Relaxed structures from a DFT study of these cases:
- interstitial Br in TiAlN2 (I41/amd)
- a neutral Al vacancy in TiAlN2 (I41/amd); reconstructed, with one Ti atom moved from its own site to a site of Al
- Br trapped at a vacancy of Al in TiAlN2 (I41/amd)
- a neutral N vacancy in TiAlN2 (I41/amd)
- Br trapped at a vacancy of N in TiAlN2 (I41/amd)
- a neutral Ti vacancy in TiAlN2 (I41/amd); reconstructed, with one Al atom moved from its own site to a site of Ti
- Br trapped at a vacancy of Ti in TiAlN2 (I41/amd)
- Br migration by the interstitial mechanism in TiAlN2 (I41/amd); at rest Br takes a site of N and pushes that atom out

They can include metastable forms, forms that only their symmetry keeps from distorting, and reference structures, such as a clean host or a free molecule. Many lattices were held, and may come from another functional. Learned potentials proposed many of the starting structures, and made any amorphous part.

A supercell (32 Al, 1 Br, 64 N and 32 Ti atoms), relaxed in r2SCAN:
129
Lattice="-8.3154 -8.3154 0 8.3154 -8.3154 0 0 8.3154 8.3222" pbc="T T T"
Al -6.217 -10.382 0.005
Al 6.217 -10.381 0.005
Ti -4.152 -8.315 0
Ti 0.001 -8.337 0.046
Ti 4.152 -8.314 0
Al -2.088 -6.24 0.018
Al 2.088 -6.239 0.017
Ti -0.001 -4.125 0.025
N -2.089 -12.475 0.098
N 2.088 -12.475 0.099
N -6.224 -8.326 0.089
N -2.077 -8.315 0.11
N 2.077 -8.315 0.11
N 6.226 -8.326 0.089
N -2.073 -4.154 0.121
N 2.073 -4.154 0.12
Ti 0.002 1.761 1.821
N -6.22 -6.264 1.94
N 6.22 -6.264 1.939
N -2.081 -10.392 1.971
N 2.082 -10.391 1.971
Ti 0.001 -10.171 2.016
N -2.085 -6.247 1.983
N 2.086 -6.247 1.983
N -2.082 -2.082 1.976
N 2.082 -2.082 1.976
Al -6.192 -8.347 2.076
Al -2.118 -8.302 2.085
Al 2.119 -8.302 2.085
Al 6.193 -8.345 2.076
Ti -4.129 -6.27 2.064
Ti 4.128 -6.27 2.064
Ti 0 -6.247 2.111
Al -5.951 -4.16 2.068
Al -2.08 -4.159 2.088
Al 2.079 -4.159 2.088
Al 5.949 -4.162 2.067
Ti -4.14 -2.053 2.09
Ti 0 -2.104 2.07
Ti 4.142 -2.053 2.09
N 0 -0.146 2.111
Br -0.002 -12.549 2.233
N -4.153 -8.32 2.183
N 4.153 -8.32 2.183
N 0 -8.247 2.214
N -4.087 -4.163 2.182
N 0 -4.171 2.197
N 4.087 -4.163 2.182
N -0.001 1.585 3.779
N -2.093 -8.311 4.057
N 2.093 -8.311 4.057
N -2.088 -4.166 4.059
N 2.088 -4.166 4.059
N -6.173 -4.127 4.056
N 6.173 -4.127 4.057
N -2.117 -0.041 4.055
N 2.117 -0.041 4.055
Al 0 -8.309 4.18
Ti -2.079 -6.24 4.16
Ti 2.079 -6.24 4.16
Al -4.145 -4.177 4.183
Al 0 -4.158 4.158
Al 4.146 -4.178 4.183
Ti -6.192 -2.068 4.162
Ti -2.118 -2.096 4.159
Ti 2.119 -2.096 4.159
Ti 6.193 -2.068 4.161
Al 0 -0.2 4.153
Al -4.135 0.016 4.168
Al 4.135 0.016 4.168
Ti -1.997 2.085 4.195
Ti 1.997 2.085 4.194
N 0 -10.348 4.272
N -4.201 -6.246 4.254
N 0 -6.235 4.269
N 4.201 -6.246 4.254
N -4.152 -2.078 4.27
N 0 -2.118 4.267
N 4.153 -2.078 4.27
Al -0.001 4.398 4.517
N 0.001 2.579 4.712
N 0 -8.313 6.125
N -4.155 -4.156 6.139
N 0 -4.159 6.081
N 4.155 -4.157 6.14
N -4.146 0.001 6.142
N 0 0.011 6.136
N 4.147 0.001 6.142
Al 0 -6.272 6.2
Ti -2.089 -4.161 6.244
Ti 2.089 -4.161 6.244
Al -4.148 -2.066 6.247
Al 0 -2.059 6.236
Al 4.149 -2.066 6.246
Ti -6.208 0.006 6.234
Ti -2.084 0.006 6.23
Ti 2.084 0.006 6.23
Ti 6.208 0.006 6.234
Al -4.14 2.072 6.237
Al 4.14 2.072 6.237
Al 0 -10.307 6.307
N -2.107 -6.24 6.328
N 2.107 -6.24 6.328
Ti -6.206 -4.141 6.283
Ti 6.206 -4.14 6.285
N -2.078 -2.075 6.342
N 2.079 -2.075 6.342
N 0 4.345 6.331
N -6.214 -2.057 6.354
N 6.214 -2.057 6.354
Al 0 2.004 6.439
N -2.092 2.085 6.381
N 2.092 2.085 6.38
N 0 -6.235 8.105
Ti -0.001 -4.164 8.101
N -4.152 -2.083 8.218
N 0 -2.089 8.194
N 4.153 -2.082 8.218
N -4.153 2.082 8.216
N 4.154 2.082 8.216
Ti 0.001 -8.33 8.295
Ti -4.182 -4.157 8.286
Ti 4.183 -4.157 8.286
Al -2.09 -2.083 8.317
Al 2.091 -2.084 8.317
Al -6.197 2.078 8.29
N 0 2.098 8.291
Al 6.198 2.077 8.29
N 0 6.239 8.262

A supercell (32 Al, 1 Br, 64 N and 32 Ti atoms), relaxed in r2SCAN:
129
Lattice="-8.3154 -8.3154 0 8.3154 -8.3154 0 0 8.3154 8.3222" pbc="T T T"
Al -6.231 -10.393 -0.001
Al 6.232 -10.392 -0.001
Ti -4.17 -8.317 0.011
Ti 4.171 -8.317 0.011
Al -2.098 -6.244 0.026
Al 2.099 -6.243 0.026
Ti 0.001 0.016 0.024
N -2.072 -12.466 0.077
N 2.073 -12.466 0.077
Ti 0.001 -8.399 0.107
N -6.244 -8.313 0.104
N -2.081 -8.328 0.12
N 2.082 -8.328 0.121
N 6.245 -8.313 0.104
N -2.073 -4.162 0.126
N 2.074 -4.162 0.126
Ti 0 -4.137 0.237
Ti 0 -14.529 1.893
N 0 -12.402 1.993
N -2.087 -10.381 1.968
N 2.087 -10.382 1.968
Ti 0 -10.312 1.99
N -6.231 -6.222 1.95
N -2.094 -6.243 1.987
N 2.095 -6.243 1.987
N 6.232 -6.222 1.95
Al -6.186 -4.148 2.043
Al 6.186 -4.148 2.043
N -2.073 -2.07 1.974
N 2.074 -2.07 1.974
Ti -4.17 -10.376 2.083
Ti 4.17 -10.376 2.083
Al -2.109 -8.313 2.089
Al 2.11 -8.313 2.089
Ti -4.156 -6.252 2.061
Ti 4.157 -6.252 2.061
Ti 0.001 -6.25 2.113
Al -2.123 -4.156 2.092
Al 2.124 -4.156 2.092
Ti 0.001 -2.065 2.063
Al -2.065 0.015 2.088
Al 2.066 0.015 2.088
N -4.168 -8.311 2.183
N 0.001 -8.291 2.219
N 4.169 -8.312 2.182
N -4.152 -4.155 2.162
N 0.001 -4.155 2.239
N 4.153 -4.155 2.162
N 0 0.029 2.199
Al -0.003 -12.212 3.817
N 0.001 2.606 3.78
N -2.084 -4.16 4.047
N 2.085 -4.16 4.046
N -6.183 -4.108 4.038
N 6.184 -4.108 4.038
Al -4.182 -8.293 4.148
N -2.094 -8.309 4.059
N 2.095 -8.309 4.06
Al 4.182 -8.294 4.148
Al -4.15 -4.174 4.124
Al 4.152 -4.174 4.124
N -2.099 -0.024 4.068
N 2.1 -0.024 4.068
Al 0.001 -8.296 4.153
Ti -2.076 -6.236 4.157
Ti 2.077 -6.235 4.157
Al 0 -4.147 4.166
Ti -6.179 -2.066 4.157
Ti -2.109 -2.085 4.154
Ti 2.11 -2.086 4.154
Ti 6.179 -2.063 4.157
Al 0.001 -0.172 4.181
Ti -2.001 2.084 4.196
Ti 2.002 2.085 4.197
N 0 -10.345 4.263
N -4.195 -6.232 4.251
N 0.001 -6.236 4.273
N 4.196 -6.232 4.252
N -4.148 -2.072 4.263
N 0.001 -2.108 4.266
N 4.149 -2.072 4.263
N 0.001 1.615 4.7
N 0.001 -8.259 6.128
N -4.072 -4.159 6.112
N 0.001 -4.16 6.12
N 4.074 -4.159 6.112
N -4.161 -0.007 6.133
N 4.162 -0.007 6.133
Br 0.002 4.065 6.115
Al 0.001 -6.234 6.218
Ti -2.09 -4.163 6.228
Ti 2.093 -4.164 6.228
Al -4.138 -2.044 6.241
Al 4.139 -2.045 6.241
Ti -6.202 0.02 6.239
Ti 6.203 0.02 6.238
Al -4.169 2.031 6.237
Al 4.171 2.03 6.237
Al 0 -10.135 6.254
N -2.098 -6.24 6.331
N 2.099 -6.24 6.331
Ti -5.977 -4.17 6.272
Ti 5.981 -4.17 6.273
N -6.233 -2.08 6.343
N -2.099 -2.092 6.345
Al 0.001 -2.114 6.252
N 2.1 -2.092 6.345
N 6.234 -2.08 6.343
N 0 -0.174 6.258
Ti -2.122 -0.038 6.253
Ti 2.122 -0.037 6.254
N -2.128 2.051 6.387
N 2.13 2.051 6.387
Al -0.001 1.698 6.498
N 0.001 -6.228 8.147
N -4.164 -2.081 8.213
N 0.001 -2.108 8.211
N 4.165 -2.081 8.213
N -4.174 2.076 8.22
N 4.175 2.076 8.22
N 0.001 6.237 8.213
Al -2.103 -6.232 8.297
Al 2.104 -6.231 8.297
Ti -4.154 -4.161 8.295
Ti 4.156 -4.16 8.295
Ti 0 -4.135 8.277
Al -2.113 -2.087 8.319
Al 2.114 -2.088 8.319
N 0.001 2.065 8.312

A supercell (31 Al, 1 Br, 64 N and 32 Ti atoms), relaxed in r2SCAN:
128
Lattice="-8.3154 -8.3154 0 8.3154 -8.3154 0 0 8.3154 8.3222" pbc="T T T"
Ti -0.003 -12.47 0.007
Ti 4.173 -12.305 0.041
Ti 4.173 -8.482 0.042
Ti -0.004 -8.316 0.007
Ti 8.286 -8.338 0.002
Al -2.108 -6.224 0.005
Al 6.207 -6.248 0.005
Ti -0.029 -4.134 0.002
N -2.082 -12.477 0.099
N 2.075 -12.438 0.107
N -6.235 -8.31 0.092
N -2.082 -8.31 0.099
N 2.075 -8.349 0.107
N 6.229 -8.248 0.126
N -2.087 -4.223 0.127
N 2.08 -4.161 0.092
Br 4.228 -10.395 1.575
N -2.093 -10.393 1.953
N -2.068 -6.259 1.996
N -6.245 -6.244 1.982
N 2.07 -6.228 1.982
N 6.247 -6.212 1.996
Ti 0.042 -2.078 2.011
N 2.098 -2.078 1.971
Ti 0.006 -14.541 2.069
Ti -4.143 -10.393 2.051
Ti -0.05 -10.393 2.051
N 1.898 -10.393 2.1
Al -6.245 -8.305 2.067
Al -2.074 -8.297 2.074
Al 2.103 -8.348 2.098
Ti -4.166 -6.271 2.073
Ti 0.006 -6.245 2.069
Ti 4.15 -6.2 2.073
Al -2.085 -4.171 2.125
Al 2.071 -4.166 2.067
Al 6.242 -4.174 2.074
Al -6.213 -4.124 2.099
Al -2.085 0.015 2.125
N -0.011 -12.481 2.178
N -4.159 -8.327 2.17
N -0.011 -8.306 2.178
N 4.171 -8.101 2.25
N 0.014 -4.173 2.174
N 4.157 -4.144 2.17
N -1.84 -2.077 2.207
N 0.014 0.017 2.174
N -4.145 -4.371 2.25
N 2.074 -4.157 4.049
N 2.074 0.001 4.049
Ti -2.063 -10.393 4.119
Al -4.157 -8.28 4.136
N -2.074 -8.312 4.051
N 2.074 -8.313 4.075
N -6.242 -4.159 4.075
N -2.068 -4.17 4.09
Al 4.158 -4.191 4.136
N 6.241 -4.159 4.051
N -2.068 0.014 4.09
N 0.015 -10.393 4.247
Al 0.006 -8.312 4.156
Ti -2.084 -6.245 4.177
Ti 2.084 -6.235 4.17
Al -8.309 -4.16 4.157
Al -0.006 -4.159 4.154
Al -4.155 -4.113 4.155
Ti -6.222 -2.078 4.167
Ti -2.083 -2.078 4.203
N -0.002 -2.078 4.249
Ti 2.067 -2.078 4.152
N 4.152 -2.078 4.151
Al -4.155 -0.044 4.154
Al -0.006 0.003 4.154
Ti -2.084 2.089 4.177
Ti 2.084 2.079 4.17
N -4.158 -6.257 4.264
N 0.001 -6.24 4.26
N 4.158 -6.215 4.264
N 0.001 2.084 4.26
N -4.15 -2.078 4.377
Al 4.221 -2.078 5.966
N 0.002 -8.312 6.141
N -4.16 -4.191 6.15
N -0.004 -4.175 6.139
N 4.16 -4.184 6.108
N -4.16 0.034 6.15
N -0.004 0.019 6.139
N 4.16 0.028 6.108
N 0.002 4.156 6.141
Al 0.014 -10.393 6.226
Ti 2.07 -4.139 6.205
Ti 6.241 -4.139 6.243
Al -0.016 -2.078 6.232
N 6.289 -2.078 6.224
Ti -6.232 0.012 6.248
Ti 2.07 -0.017 6.204
Ti 6.241 -0.017 6.243
Ti 2.083 4.147 6.248
N -2.074 -6.242 6.342
Al -0.001 -6.234 6.252
N 2.072 -6.226 6.342
Al 4.157 -6.211 6.254
Ti -2.082 -4.159 6.253
N -6.245 -2.078 6.339
Al -4.164 -2.078 6.267
N 1.953 -2.078 6.255
Ti -2.082 0.003 6.253
N -2.074 2.086 6.342
Al -0.001 2.078 6.252
N 2.072 2.07 6.342
Al 4.157 2.055 6.254
N -2.062 -2.078 6.36
N 4.017 -2.078 7.673
N 0.01 -6.23 8.227
N -4.162 -2.078 8.204
N -0.009 -2.078 8.216
N -4.17 2.096 8.237
N 0.01 2.074 8.227
N 4.145 2.063 8.237
N 0.052 6.237 8.207
Al 2.1 -6.213 8.321
Ti -4.159 -4.13 8.311
Al -6.233 -2.078 8.31
Al -2.07 -2.078 8.315
Al 2.069 -2.078 8.265
Ti 6.142 -2.078 8.31
Ti -4.159 -0.026 8.311
Al 2.1 2.057 8.321

A supercell (31 Al, 1 Br, 64 N and 32 Ti atoms), relaxed in r2SCAN:
128
Lattice="-8.3154 -8.3154 0 8.3154 -8.3154 0 0 8.3154 8.3222" pbc="T T T"
Ti -4.159 -12.456 0.008
Al -2.069 -10.396 -0.001
Al 2.124 -10.399 0.031
Ti -4.159 -8.33 0.009
Ti 0.014 -8.329 0.021
Ti 8.289 -8.327 0.004
Al 2.087 -6.251 0.003
N -2.08 -12.468 0.096
N 2.07 -12.475 0.076
N -6.226 -8.31 0.082
N -2.077 -8.321 0.101
N 2.085 -8.32 0.099
N 6.237 -8.188 0.068
N -2.067 -4.273 0.115
N 2.078 -4.157 0.103
N -2.081 -10.395 1.972
N 2.009 -10.409 2.018
N -6.26 -6.279 1.979
N -2.075 -6.305 1.994
N 2.084 -6.212 1.981
N 6.24 -6.182 1.994
N 2.098 -2.075 1.979
Al -2.067 -12.474 2.082
Al 2.028 -12.404 2.085
Ti -4.147 -10.393 2.072
Ti -0.024 -10.373 2.052
Al 2.217 -8.449 2.074
Al -6.24 -8.301 2.075
Al -2.081 -8.318 2.083
N 4.173 -8.21 2.148
Al 6.157 -8.125 2.081
Ti -4.212 -6.289 2.083
Ti 0.074 -6.313 2.082
Ti -8.28 -6.238 2.08
Ti 4.116 -6.187 2.101
Al -1.915 -4.426 2.095
Al 2.073 -4.149 2.075
Br -3.392 -2.626 2.068
Ti 0.065 -2.036 2.052
N -1.81 -1.601 2.058
N -0.004 -12.471 2.178
N -4.165 -8.327 2.189
N -0.004 -8.326 2.183
N -4.42 -4.357 2.236
N -0.001 -4.162 2.182
N 4.158 -4.143 2.187
N 0.083 0.051 2.178
N -2.081 -8.317 4.06
N 2.098 -8.324 4.055
Ti 2.088 -6.247 4.146
N -6.282 -4.165 4.108
N -2.071 -4.202 4.066
N 2.074 -4.156 4.054
N 6.239 -4.152 4.065
Al -4.152 -0.05 4.128
N -2.086 0.045 4.11
N 2.083 -0.001 4.072
N 0.019 -10.391 4.245
Al -4.163 -8.302 4.163
Al 0.018 -8.333 4.157
Ti -2.076 -6.257 4.196
Ti 6.23 -6.217 4.185
Al -4.213 -4.194 4.201
Al 0.011 -4.154 4.163
Al 4.158 -4.159 4.161
Al 8.311 -4.146 4.171
Ti -6.186 -2.088 4.188
Ti -2.091 -2.071 4.196
Ti 2.087 -2.071 4.162
N 4.151 -2.076 4.246
Ti 6.227 -2.075 4.159
Al -0.01 0.008 4.154
Ti 2.062 2.073 4.166
N -4.163 -6.252 4.274
N 0.004 -6.254 4.261
N 4.16 -6.222 4.264
N -0.004 -2.074 4.256
N -0.01 2.085 4.272
N -4.2 -2.08 4.436
N 0.011 -8.317 6.138
N 0.001 -4.165 6.133
N 4.153 -4.158 6.129
N 0 0.005 6.143
N 4.154 0.017 6.13
Al 0.009 -6.243 6.242
N -4.167 -4.194 6.165
Ti 2.068 -4.155 6.239
Ti -2.075 -4.14 6.223
Al -8.284 -2.07 6.226
Al 0.013 -2.071 6.242
Al 4.114 -2.065 6.164
N 6.265 -2.074 6.235
Ti -6.222 0.004 6.23
N -4.161 0.03 6.155
Ti -2.085 -0.018 6.239
Ti 2.066 -0.003 6.235
Al -4.162 2.067 6.241
N -0.002 4.164 6.156
N -2.073 -6.232 6.327
N 2.078 -6.234 6.334
Al -4.17 -2.077 6.299
N 2.032 -2.078 6.307
Ti 6.241 -0.017 6.262
N -2.075 2.077 6.336
Al -0.003 2.073 6.257
N 2.069 2.075 6.347
Al 4.151 2.074 6.256
Ti -2.08 4.183 6.289
Ti 2.073 4.153 6.258
N -6.249 -2.08 6.35
N -2.068 -2.078 6.352
N 4.061 -2.047 8.021
N 0.011 -6.22 8.219
Ti 4.18 -4.118 8.249
N -4.156 -2.078 8.225
N 0 -2.082 8.218
N -4.167 2.083 8.229
N 0.014 2.067 8.231
N 4.147 2.082 8.235
N 0.08 6.246 8.212
Al -2.085 -6.204 8.307
Al 2.079 -6.228 8.318
Ti 0.001 -4.147 8.315
Al -6.233 -2.07 8.318
Ti 6.229 -2.049 8.266
Ti 4.196 -0.061 8.284
Al -2.08 2.044 8.311
Ti -0.033 4.194 8.315

A supercell (32 Al, 1 Br, 63 N and 32 Ti atoms), relaxed in r2SCAN:
128
Lattice="-8.3154 -8.3154 0 8.3154 -8.3154 0 0 8.3154 8.3222" pbc="T T T"
Al -2.079 -14.543 0.004
Ti 0.004 -12.472 0.005
Al -6.213 -10.351 0.002
Al -2.079 -10.402 0.004
Al 2.054 -10.351 0.002
Ti -8.282 -8.292 -0.001
Ti -4.192 -8.337 0
Ti 0.033 -8.337 0
Ti 4.123 -8.293 0
Al -6.261 -6.278 0.002
Al 2.103 -6.278 0.002
Ti 4.153 -4.157 0.004
N -2.079 -12.472 0.104
N 1.984 -12.472 0.131
N -2.079 -8.386 0.106
N -6.237 -8.315 0.115
N 2.078 -8.315 0.115
N 6.236 -8.243 0.106
Br -2.08 -4.156 0.082
N 2.172 -4.157 0.131
N -2.079 -10.393 1.976
N 2.077 -10.394 1.98
N -2.079 -6.255 1.968
N -6.238 -6.236 1.98
N 2.08 -6.236 1.98
N 6.236 -6.236 1.976
N -2.079 -2.06 1.968
N 2.08 -2.078 1.979
Al -2.079 -12.472 2.068
Ti 0.002 -10.392 2.084
Ti 4.154 -10.39 2.085
Al -2.079 -8.347 2.101
Al 2.078 -8.315 2.095
Al 6.236 -8.282 2.101
Ti -4.162 -6.239 2.085
Ti 0.003 -6.239 2.085
Ti 4.155 -6.238 2.084
Al -6.261 -4.157 2.107
Al 2.103 -4.157 2.107
Ti 0.003 -2.076 2.085
Ti 4.155 -2.076 2.084
Al 2.078 0 2.095
Ti 0.002 2.078 2.084
N -0.002 -12.472 2.19
N -4.159 -8.316 2.186
N 0.001 -8.316 2.186
N 4.156 -8.314 2.186
N -4.141 -4.157 2.194
N -0.018 -4.157 2.194
N 4.159 -4.157 2.19
N 0.001 0.001 2.186
Al -2.08 -4.158 2.361
N 6.236 -4.157 3.99
N -2.079 -8.319 4.055
N 2.078 -8.315 4.059
Al -8.266 -4.157 4.147
N -6.231 -4.157 4.064
N 2.073 -4.157 4.064
Al 4.108 -4.157 4.148
N -2.079 0.004 4.055
N 2.078 0.001 4.059
Ti -2.079 -10.391 4.161
Ti 2.08 -10.382 4.164
Al 0.008 -8.318 4.163
Al 4.149 -8.311 4.163
Ti -2.079 -6.264 4.187
Ti 2.076 -6.248 4.164
Al -4.2 -4.157 4.189
N -2.079 -4.157 4.165
Al 0.041 -4.157 4.189
Ti -2.079 -2.05 4.187
Ti 2.076 -2.067 4.164
Al 0.008 0.004 4.162
Al 4.149 -0.003 4.163
Ti -2.079 2.077 4.161
Ti 2.08 2.068 4.164
N 0.004 -10.389 4.264
N -4.159 -6.235 4.27
N 0.001 -6.235 4.27
N 4.153 -6.241 4.264
N -4.159 -2.079 4.27
N 0.001 -2.079 4.27
N 4.153 -2.074 4.264
N 0.004 2.075 4.264
Ti 6.236 -4.157 5.985
N -0.005 -8.311 6.134
N 4.161 -4.157 6.113
N -4.154 -0.003 6.134
N -0.004 -0.004 6.134
N 4.161 0.005 6.134
N -0.004 4.158 6.114
Al -0.001 -10.389 6.238
Ti -2.079 -8.287 6.204
Ti 2.078 -8.315 6.241
Al 0.004 -6.234 6.244
N -4.143 -4.157 6.15
Ti -2.079 -4.157 6.247
N -0.016 -4.157 6.15
Al -4.163 -2.08 6.244
Al 0.004 -2.08 6.244
Al 4.158 -2.073 6.238
Ti -2.079 -0.027 6.204
Ti 2.078 0 6.24
Al -4.158 2.074 6.238
Al -0.001 2.075 6.238
Al 4.153 2.081 6.244
Ti 2.073 -4.157 6.271
N 6.236 -2.068 6.339
N -2.079 2.07 6.339
Ti 2.084 4.158 6.271
N -2.079 -6.229 6.353
N 2.072 -6.238 6.351
N -6.231 -2.076 6.351
N -2.079 -2.085 6.353
N 2.073 -2.076 6.351
N 2.084 2.078 6.351
N 0.004 -6.236 8.221
N -4.163 -2.078 8.221
N 0.004 -2.078 8.221
N 4.143 -2.072 8.214
N -4.172 2.073 8.214
N 0.014 2.073 8.214
N 4.153 2.079 8.221
N 0.014 6.244 8.214
Ti 3.892 -4.157 8.271
Al 6.236 -1.788 8.307
Al -2.079 1.79 8.307
Ti 0.264 4.158 8.272

A supercell (32 Al, 1 Br, 64 N and 31 Ti atoms), relaxed in r2SCAN:
128
Lattice="-8.3154 -8.3154 0 8.3154 -8.3154 0 0 8.3154 8.3222" pbc="T T T"
Al 2.052 -14.568 0.007
Ti 0.007 -12.444 0.006
Al 2.097 -10.368 0.019
Ti -4.146 -8.315 0.023
N 2.056 -8.315 0.036
Al 2.097 -6.261 0.019
Ti 0.008 -4.185 0.006
Al 2.052 -2.061 0.007
N 2.081 -12.467 0.084
N -2.072 -12.428 0.051
N -6.287 -8.315 0.062
N -2.099 -8.315 0.141
N -2.072 -4.201 0.051
N 2.081 -4.162 0.084
Al -0.008 0.001 0.066
Ti 4.242 -8.315 0.179
N -2.091 -10.402 1.974
N 2.04 -10.438 1.992
N -6.222 -6.203 1.986
N -2.091 -6.227 1.974
N 2.04 -6.191 1.992
N 6.318 -5.936 1.956
N -1.997 -2.378 1.956
N 2.093 -2.111 1.986
Al -2.108 -12.403 2.073
Al 2.106 -12.447 2.077
Ti -0.013 -10.439 2.065
Ti 4.255 -10.257 2.087
Al -6.219 -8.315 2.07
Al -2.081 -8.315 2.085
Al 1.808 -8.315 2.056
Br 5.768 -8.315 2.065
Ti 4.255 -6.372 2.087
Ti -4.174 -6.247 2.076
Ti -0.013 -6.19 2.065
Ti 8.294 -6.224 2.111
Al -2.107 -4.226 2.073
Al 2.106 -4.182 2.077
Ti -0.022 -2.09 2.11
Ti 4.141 -2.067 2.076
N 0.201 0.001 2.119
N 0.04 -12.465 2.181
N -4.18 -8.315 2.188
N -0.068 -8.315 2.189
N 3.536 -8.315 2.225
N 0.04 -4.165 2.181
N 4.146 -4.165 2.169
N -4.17 -4.148 2.169
N -2.088 -8.315 4.026
N -6.231 -4.151 4.076
N -2.079 -4.151 4.087
N 2.084 -4.162 4.076
Al 4.165 -4.178 4.143
N 6.236 -4.163 4.087
Al -4.15 -4.135 4.143
Ti -2.068 -2.024 4.1
Al 0.006 0.001 4.123
N 2.098 0.001 4.089
Ti -2.068 2.026 4.1
Ti 2.049 -10.398 4.175
Al -0.017 -8.315 4.185
N 1.967 -8.315 4.151
Al 4.055 -8.314 4.155
Ti -6.226 -6.224 4.158
Ti -2.088 -6.24 4.161
Ti 2.049 -6.231 4.175
Al -0.01 -4.16 4.162
Al 8.306 -4.153 4.162
Ti 2.089 -2.089 4.158
Ti 6.227 -2.074 4.161
Al 4.132 0.001 4.157
N -0.01 -10.403 4.264
N 4.149 -6.266 4.26
N -4.161 -6.23 4.262
N -0.01 -6.226 4.264
N 0.012 -2.079 4.26
N 4.155 -2.084 4.262
N -4.166 -2.047 4.26
N 0.012 2.081 4.26
N -1.955 0.001 4.384
N -4.158 -4.152 6.137
N 0.002 -4.162 6.149
N 4.158 -4.162 6.138
N 0.002 4.164 6.149
Ti -2.113 -8.314 6.152
N 0.002 -8.315 6.165
Ti 2.08 -8.315 6.232
Ti -6.229 -4.156 6.246
Ti -2.084 -4.163 6.244
Ti 2.086 -4.158 6.246
Ti 6.232 -4.151 6.244
Al -4.151 -2.062 6.239
Al 0 -2.079 6.239
N -4.182 0.001 6.158
N 0.033 0.001 6.171
Ti 2.059 0.001 6.239
N 4.155 0.001 6.152
Al -4.151 2.064 6.239
Al 0 2.081 6.24
Al -0.006 -6.259 6.26
N -2.083 -6.219 6.317
N 2.078 -6.237 6.339
N -6.237 -2.076 6.339
N -2.081 -2.076 6.337
N 2.088 -2.078 6.347
Al 4.158 -2.061 6.257
N 6.232 -2.095 6.317
Al 8.31 -2.055 6.26
Ti -2.067 0.001 6.338
N -2.081 2.077 6.337
N 2.087 2.079 6.347
Al 4.158 2.063 6.257
N 6.389 0.001 8.081
N 0.012 -6.292 8.237
N -4.167 -2.085 8.221
N -0.004 -2.077 8.216
N 4.181 -2.075 8.242
N -4.167 2.087 8.221
N -0.004 2.078 8.216
N 4.181 2.077 8.241
N 0.012 6.294 8.237
Al -2.021 -6.256 8.316
Ti -4.155 -4.153 8.31
Ti 4.16 -4.161 8.31
Al -2.09 -2.097 8.318
Ti -0.051 0.001 8.31
Al -2.09 2.098 8.318
Al -2.021 6.258 8.316

A supercell (32 Al, 1 Br, 64 N and 31 Ti atoms), relaxed in r2SCAN:
128
Lattice="-8.3154 -8.3154 0 8.3154 -8.3154 0 0 8.3154 8.3222" pbc="T T T"
Al 2.035 -14.576 0.018
Al -2.06 -14.504 0.001
N -2.077 -12.357 0.009
Al 2.098 -10.379 0.005
N -6.289 -8.314 0.045
Ti -4.145 -8.307 0.013
Ti -0.007 -8.304 0.008
Al -2.085 -6.215 0.001
Al 2.107 -6.245 0.016
Ti -4.163 -4.163 -0.001
Al 2.046 -2.055 0.001
Al -2.047 -2.049 0.019
N 2.071 -12.48 0.085
N -2.084 -8.306 0.139
N 2.101 -8.311 0.074
Ti 4.226 -8.32 0.099
N -2.076 -4.183 0.072
N 2.082 -4.163 0.084
N 6.225 -5.598 1.942
N 2.066 -10.433 1.981
N -2.081 -10.318 1.978
N -6.252 -6.222 1.992
N -2.08 -6.226 1.97
N 2.082 -6.22 1.991
N -2.074 -2.277 1.993
N 2.088 -2.117 1.983
Al 2.053 -12.496 2.077
Al -2.082 -12.19 2.107
Ti 0.048 -10.373 2.066
Ti 4.18 -10.373 2.075
Al -6.192 -8.29 2.065
Al -2.076 -8.306 2.08
Al 2.01 -8.29 2.089
Br 6.227 -7.823 2.083
Ti 4.286 -6.315 2.071
Ti 8.153 -6.311 2.094
Ti -4.156 -6.226 2.073
Ti -0.007 -6.229 2.063
Al -2.082 -4.191 2.074
Al 2.101 -4.179 2.078
Ti -0.017 -2.077 2.117
Ti 4.102 -2.062 2.068
N 0.272 -0.081 2.131
N 0.04 -12.439 2.166
N 3.856 -8.391 2.216
N -4.181 -8.302 2.183
N 0.011 -8.304 2.192
N -4.184 -4.172 2.179
N 0.025 -4.165 2.174
N 4.108 -4.113 2.174
N -2.077 -8.302 4.021
Ti 6.229 -6.297 3.992
N 2.034 -8.32 4.108
N -6.247 -4.164 4.073
N -2.077 -4.164 4.081
N 2.079 -4.162 4.077
Al 4.177 -4.163 4.144
Al 8.291 -4.152 4.144
N 6.236 -4.123 4.128
Ti -2.078 -2.06 4.089
N 2.103 -0.004 4.097
Ti -2.084 -10.341 4.188
Al 0.02 -8.307 4.172
N 4.155 -6.252 4.248
Ti -2.084 -6.247 4.154
Ti 2.079 -6.235 4.182
Al -4.162 -4.156 4.154
Al 0.002 -4.176 4.16
Ti -6.246 -2.091 4.168
Ti 2.086 -2.09 4.157
Al -4.161 -0.034 4.162
Al 0.01 -0.03 4.155
Al 4.125 0.007 4.157
N -0.008 2.051 4.239
Ti 2.079 2.081 4.164
N -0.002 -10.386 4.261
N -4.172 -6.235 4.261
N 0.008 -6.236 4.263
N -4.164 -2.091 4.263
N 0.005 -2.083 4.261
N 4.155 -2.068 4.262
N -2.079 -0.1 4.397
Ti -2.104 -8.319 6.143
N -4.159 -4.159 6.141
N 0 -4.166 6.146
N 4.155 -4.161 6.138
N -0.001 4.16 6.138
N 0.009 -8.316 6.173
Ti 2.107 -8.31 6.21
Ti -2.077 -4.162 6.238
Ti 2.079 -4.167 6.244
Al -4.153 -2.08 6.24
Al -0.002 -2.069 6.238
N -4.175 0.002 6.165
N 0.021 0.002 6.158
Ti 2.07 0.009 6.241
N 4.16 0.005 6.152
Al -4.136 2.082 6.234
Al -0.023 2.073 6.227
Al 4.167 2.075 6.25
Ti 2.072 4.151 6.239
Al 0.005 -10.377 6.25
Al -0.015 -6.263 6.257
N -2.08 -6.219 6.323
N 2.075 -6.238 6.343
Ti 6.237 -4.136 6.256
N -6.236 -2.08 6.334
N -2.077 -2.073 6.336
N 2.082 -2.078 6.344
Al 4.151 -2.075 6.25
N 6.233 -2.103 6.308
Ti -2.072 0.014 6.343
N -2.078 2.083 6.335
N 2.08 2.079 6.345
N 6.322 -0.093 8.097
N -0.031 -6.308 8.24
N -4.173 -2.066 8.22
N 0.013 -2.071 8.218
N 4.163 -2.08 8.228
N -4.166 2.082 8.222
N 0.006 2.084 8.215
N 4.192 2.085 8.226
N 0.009 6.283 8.232
Ti -4.156 -4.129 8.319
Ti -0.002 -4.11 8.312
Al -2.083 -2.061 8.305
Ti 0.005 4.127 8.311
Al -0.013 8.29 8.312
